| Crystal | Space group | System | Functional | Remark | Result |
|---|---|---|---|---|---|
| hydroxylated (-111) surface of monoclinic HfO2 with 2.3 terminal and 2.3 bridging OH groups per nm² | - | Si atom (in Br3Si; bonded to 3 Br, and to 2 O of the surface) of reacted SiBr4 (split into Br3Si (on Hf and O) and Br (on Hf)), surface concentration Γ = 0.76 nm⁻² | PBEsol ΔSCF on r²SCAN+rVV10 geometries | its lab check passed, but had no case like this; other products may be lower | Si 2p3/2 BE (vs. E_vac of the adsorbate-free surface, one-point calibration to experiment) 107.91 eV |
| SiMe4 adsorbed on bare β-Si3N4(0001) | - | not dissociated, surface concentration 0.67E14 cm-2 | rev-vdW-DF2//r²SCAN+rVV10 | not checked against measurements; the surface is metastable, as it has a lower form; at best metastable, as a reacted form is lower in r2SCAN+rVV10 | Ead (negative values indicate attraction to the surface) -1.04 eV |
| reaction HfCp(NH)Cl2* → Hf(HCl)CpNCl* on Hf/N-terminated HfN(100) | - | - | optB88-vdW//rev-vdW-DF2 | the same calculation in rev-vdW-DF2 missed its lab check; no saddle, and the path may rise further | top of the proposed energy profile, referenced to the adsorbed reactant 3.19 eV |
| Si–N bond cleavage by F⁻ in the silicon nitride cluster model SiF3-N(SiH3)2 in aqueous solution | - | no additional explicit waters, 1 M etchant, associative pathway | DLPNO-CCSD(T)/CBS//B3LYP-D4 plus ωB97M-V/SMD solvation | this method missed its lab check; with so few waters the separated reactants lie too high, so the etchant seems too reactive | G_rel of the reactant complex (RC) at 25 °C, with the infinitely separated reactants set to zero 19.7 kJ mol⁻¹; relative Gibbs energy of TS1 (Si-F formation, 25 °C, separated reactants taken as zero) 24.0 kJ mol⁻¹; relative Gibbs energy of the intermediate adduct (25 °C, separated reactants taken as zero) -116.0 kJ mol⁻¹; Gibbs energy ΔG of the post-reactive complex relative to the reactants at infinite separation (25 °C) 40.0 kJ mol⁻¹ |
| galena (PbS) | Fm-3m | boron atom occupying a sulfur lattice site (BS) | DD-RSH-CAM | spin-orbit coupling matters here, and is left out; a charge may not be stable; this method missed its lab check | (3+/3-) thermodynamic transition level above the valence band edge 0.40 eV; (3+/3-) thermodynamic transition level below the conduction band edge 0.19 eV |
| F-covered Si(111) at 7.8 F atoms/nm², starting from the clean (2×2) reconstruction with adatoms and rest atoms | - | removal of one surface atom as SiF2(g), surface unit cell of 1.53 nm² | RPBE//r²SCAN+rVV10 | not checked against measurements; a rebuilt layer, which a real surface needn't reach; an upper bound | minimum removal energy over the sites sampled, any ligands coming from the surface 1.52 eV |
| MgZn7Se8 | F-43m | nickel atom occupying a magnesium lattice site (NiMg), ordered alloy | r²SCAN | - | nearest-neighbour Ni–Se distance, charge state +1 2.37 angstrom; displacement of Ni from the lattice site in charge state +1 0.03 angstrom; nearest-neighbour Ni–Se distance, charge state 0 2.40 angstrom; displacement of Ni from the lattice site in charge state 0 0.09 angstrom; nearest-neighbour Ni–Se distance, charge state -1 2.38 angstrom; displacement of Ni from the lattice site in charge state -1 0.07 angstrom |
| non-crystalline In-Ga oxide of metal composition In:Ga = 3:1 | - | O atom (bonded to 2 In and 1 Ga; 2.89 Å from the defect) at interstitial H (charge +1; as a hydroxyl; nearest metals Ga at 2.4 Å, In at 2.6 Å, In at 2.7 Å, In at 2.9 Å and In at 3.1 Å) | HSE06 on r²SCAN geometries | such values missed their lab check; a learned potential made the glass | C_Q(¹⁷O) 6.53 MHz |
| GaN | - | complex of a nitrogen vacancy and a tin atom occupying a gallium lattice site (VN–SnGa), charge +1, spin 1/2, about C1 symmetry, nucleus: Ga with 4 N at 1.93 to 1.95 Å, 3.13 Å from the atom with the most spin | PBEsol on HSE06 geometries | the isotropic part lacks core polarization | A_iso(⁶⁹Ga) 65.4 MHz; anisotropic part (A∥ − a_iso)/2 of the ⁶⁹Ga hyperfine interaction 2.59 MHz |
| C-type Y2O3 | - | complex of a zirconium atom occupying an yttrium lattice site and a fluorine atom occupying an oxygen lattice site (ZrY–FO), charge -1, spin 1/2, on the Y site with 6 O at a mean 2.28 Å, about C1 symmetry, nucleus: F with 3 Y at 2.27 to 2.38 Å, part of the defect, 2.31 Å from the atom with the most spin | PBEsol on HSE06 geometries | in a test radical the isotropic part was over 25% off the all-electron value | isotropic part of the fluorine-19 hyperfine coupling 13.5 MHz; axial component b of the fluorine-19 hyperfine interaction (A∥ = a_iso + 2b) 2.64 MHz |
| amorphous In-Ga oxide (In:Ga = 1:1) | - | O atom (bonded to 2 In and 2 Ga; 3.45 Å from the defect) at interstitial H (charge -1; as a hydroxyl; nearest metals In at 2.5 Å, In at 2.5 Å, In at 2.6 Å, In at 2.8 Å and Ga at 3.0 Å) | HSE06 on r²SCAN geometries | such values missed their lab check; a learned potential made the glass; metals trap two of the electrons, and in HSE06 such forms are almost never as stable as charge +1; includes a lasting rearrangement of the glass | C_Q(¹⁷O) 1.65 MHz |
| AlSb | - | interstitial hydrogen atom (H_{i}), net charge -1 e | r²SCAN + T-matrix | not checked against measurements; the defect's scattering is probably a little low; a charged defect's resonance can depend on the cell's size | ν_res, lowest resonant scattering frequency of phonons, sharp or broad, from phase shifts 1.8 THz |
| nitrided SiO2 film on the Si(001) substrate | - | Si atom (bonded to 3 O at 1.61 to 1.62 Å and 1 Cl at 2.00 Å; bonded to the added Cl; 5.6 Å into the amorphous SiO2 from the other interface) at a Si dangling bond (backed by three O) with added Cl (charge 0; 5.7 Å into the amorphous SiO2 from the interface) in a stack | HSE06 ΔSCF | atoms' shifts narrowly missed their lab check; one small model of the interface; the frozen core made Si's shifts 12% too large in test molecules; includes this model's interface dipole | ΔEB(Si 2p) referenced to the mean EB inside the Si without the defect 4.22 eV |
| Si40O70 model of amorphous SiOₓ with x = 1.75 | - | reaction Si-O + H2 → Si-H + H-O of one molecule with one Si-O bond, a single typical 1.62 Å bond between the attacked Si (bound to 4 O) and the leaving O (bound to 2 Si, bond angle 125°) | r²SCAN+rVV10 | not checked against measurements; the glass is a bond-switching model | energy of the molecular precursor state relative to the gas-phase molecule plus the empty glass 0.41 eV |
| reaction Ni(dmap)2* → Ni(CH3N(CH3)CH2C(CH3)O)(dmap)* + H* on Al/Ni-terminated NiAl(110) precovered with 1.8 dmap per nm² | - | 1.64 nm² cell, dmap: 1-dimethylamino-2-propoxide | harmonic transition-state theory on RPBE//rev-vdW-DF2 | the barrier may be too high, as the path starts above the reactants' lowest state; the layer rearranges into a higher form than its reference, and a lower one may exist; the search may have missed a lower arrangement of the layer; may be too fast, as any rise to the separated fragments isn't counted | log10 of the reactive sticking coefficient at 300 °C, neglecting site blocking by the layer -28.7 |
| tetragonal SrTiO3 | I4/mcm | molybdenum atom occupying a titanium lattice site (MoTi), spin-polarized, total moment 0 μB at charge state +2 and 1 μB at charge state +1 | DD-r²SCAN | the carrier changes its orbital on the way; depends on the cell's size; may include a distortion of the host itself; such barriers missed their lab check, and real ones can be far lower | non-radiative electron-capture barrier by Marcus theory, starting from charge state +2 0.00 eV; classical thermal barrier for hole capture from the 1D configuration-coordinate model, starting charge state +1 0.78 eV; non-radiative hole-capture barrier by Marcus theory, starting from charge state +1 0.75 eV |